Calculated properties

Ta8WOsSb2 (space group P-4m2) was studied in r2SCAN+rVV10, where its volume equals 17.5 Å³ per atom.

potassium hexafluoroplumbate(01-11) surface (space group P-3m1) was studied in r²SCAN, where its surface energy equals 0.19 J/m².

Within r²SCAN, Ga3CaN3(01-15) surface (space group R3m) (remark: may be polar) is found to have a surface energy of 1.28 J/m².

Rh3IrS6 (space group P-1) (temperature: 900, bands: hse06, carriers: holes, doping: 19) was studied in phonons at Γ and the response to a field (r2SCAN+rVV10), where its static permittivity, as AMSET was given it equals 21.1 and its polar phonon's effective energy equals 28 meV.

Ti2Cs3S2Br7 (space group Cmcm) was studied in r2SCAN with independent particles and HSE06's gap, where its spread of the onset of absorption between polarisations equals 0.31 eV, its electronic permittivity by independent particles equals 4.31, its limiting solar efficiency of a film 500 nm thick equals 12.8 % and its absorption coefficient at 589 nm equals 0.00 per μm.

Within r2SCAN+rVV10, Al6Sb4Te3(10-11) surface (space group R3) is found to have a surface energy of 0.62 J/m².

AlYTeO6(2-1-12) surface (space group P312) was studied in r²SCAN, where its surface energy equals 1.44 J/m².

The (010) surface of LiPaO3 (space group Cmcm) was studied in r²SCAN, where its surface energy equals 0.40 J/m².

The (110) surface of ScCuSi2As4 (space group I-4) was studied in r²SCAN, where its surface energy equals 0.72 J/m².

Within r²SCAN, Sc4B4CO (space group R3m) is found to have a resistivity at 300 K of a square wire 8 nm wide in r2SCAN of 36.1 μΩ cm.

Within anisotropic Eliashberg theory in r2SCAN, Heusler SnNi2Lu is found to have a superconducting temperature by anisotropic Eliashberg theory in r2SCAN of 1.7 K.

Within r2SCAN+U, VCrLi4O6 (space group C2) is found to have a shear modulus of 100 GPa and a Young's modulus of 240 GPa.

HfTa4WAs6 (space group P3m1) was studied in r²SCAN, where its density equals 12.16 g/cm³, its energy above competing phases equals 56 meV/atom, its cohesive energy equals 5.87 eV/atom and its states at Fermi level equals 0.20 per eV per atom.

Within HSE, Th3GeO8 (space group P4/nbm) is found to have a calculated band gap of 6.07 eV.

Within r²SCAN, AlNiSi (space group P4/nmm) is found to have a volume of 13.8 Å³ per atom.

Within r²SCAN, Sc2K2Se3 (space group R-3m) (spin-orbit: if heavy) is found to have a resistivity at 300 K of a square wire 8 nm wide in r2SCAN, with any correction for spin-orbit coupling of 43.3 μΩ cm.

Ga12NiMg4 (space group Im-3m) was studied in r²SCAN, where its formation energy equals -0.09 eV per atom.

Ga4InN5 (space group I-4) was studied in HSE, where its calculated least direct gap equals 2.35 eV, its density equals 6.37 g/cm³ and its energy above competing phases equals 46 meV/atom. When In0.20Ga0.80N (alloy, P63mc) is measured, the band gap is 2.4 eV (film, 298 K, n-type, corrected for Fermi energy using interpolated electron mass, resonant Raman scattering).

Sc4N3 (space group C2/m) (spin-orbit: if heavy) was studied in r²SCAN, where its phonon-limited resistivity at 300 K along the best direction in r2SCAN, with any correction for spin-orbit coupling equals 14.24 μΩ cm, its ratio of the highest to the lowest resistivity by direction in r2SCAN, with any correction for spin-orbit coupling equals 5.41, its phonon-limited resistivity at 77 K by Ziman's formula equals 1.11 μΩ cm, its rise of the phonon-limited resistivity with temperature at 300 K in r2SCAN, with any correction for spin-orbit coupling equals 0.486 % per K, its Drude lifetime of the electrons at 300 K in r2SCAN, with any correction for spin-orbit coupling equals 25.8 fs and its plasma energy in r2SCAN, with any correction for spin-orbit coupling equals 2.66 eV.

NbRuO5 (space group P-1) was studied in r²SCAN, where its shear modulus equals 77 GPa and its Young's modulus equals 195 GPa.

Within r²SCAN, SnHgEr(11-20) surface (space group P63/mmc) is found to have a work function of 4.47 eV.

Within HSE, HfCeSbO6 (space group P312) (temperature: 300) (remark: without scattering by spins) is found to have a lattice thermal conductivity in its best direction at 300 K by the Boltzmann equation in HSE06 of 7.74 W/(m K), a mean lattice thermal conductivity with one isotope of each element at 300 K by the Boltzmann equation in HSE06 of 7.01 W/(m K), a lattice thermal conductivity along a at 300 K by the Boltzmann equation in HSE06 of 7.74 W/(m K), a lattice thermal conductivity along b at 300 K by the Boltzmann equation in HSE06 of 7.74 W/(m K) and a lattice thermal conductivity along c at 300 K by the Boltzmann equation in HSE06 of 5.49 W/(m K).

Te8S (space group C2) (temperature: 300) was studied in Boltzmann equation in r2SCAN+rVV10 (remark: relaxed again to a volume 8% smaller than its try's), where its mean lattice thermal conductivity at 300 K by the Boltzmann equation in r2SCAN equals 1.10 W/(m K), its lattice thermal conductivity in its worst direction at 300 K by the Boltzmann equation in r2SCAN equals 0.80 W/(m K), its ratio of the best direction's lattice thermal conductivity to the worst's at 300 K by the Boltzmann equation in r2SCAN equals 2.06, its mean width of the phonons, as a share of their frequency, at 300 K by the Boltzmann equation in r2SCAN equals 2.59 % and its share of the lattice thermal conductivity that is tunnelling between modes at 300 K by the Boltzmann equation in r2SCAN equals 7.87 %.

Within r2SCAN+rVV10, 2H-cuprous aluminate (space group P63/mmc) is found to have a formation energy of -2.33 eV per atom.